RPBE run on L12 Al3Sc, palladium-on-scandium substitution (remark: not checked against measurements) finished: relaxation volume ΔV_rel = -0.7 Å^3, lowest (most negative or least positive) strain derivative of the formation energy among defect orientations, (001) biaxial tension = -9 meV/%, upper bound over defect orientations of the formation energy change per unit tensile biaxial strain in the (001) plane = 34 meV/%, strain derivative of the defect formation energy for uniaxial stress along [100] (tensile strain positive), minimum over defect orientations = -22 meV/%, dE_f/dε for uniaxial stress ∥ [100] (ε > 0 in tension, max. over orientations) = 14 meV/%
r2SCAN+rVV10 run on (110) surface of silicon with every outermost atom terminated by a single hydrogen atom, etch step (*Si)(*SiH)2SiH + HBr(g) → (*SiH)2SiHBr + *SiH (HBr breaking the Si-Si back bond), periodic slab with a lateral area of 1.25 nm² finished: change in zero-point energy from the adsorbed reactant to the transition state = -0.05 eV, ZPE correction to the transition-state energy relative to the separated reactants = -0.04 eV, ΔZPE_ads (before reaction) = 0.01 eV, ΔZPE of reaction, from isolated reactants to product = 0.07 eV